Calculated properties

crystal, space group, method, mean atomic volume [Å³/atom]
ZrS2 (zirconium disulfide), "P21/c, #14", MACE-MPA-0 (machine-learned potential), 20.5
TaWSe4, "Pmmn, #59", PBE+D3(BJ), 20.6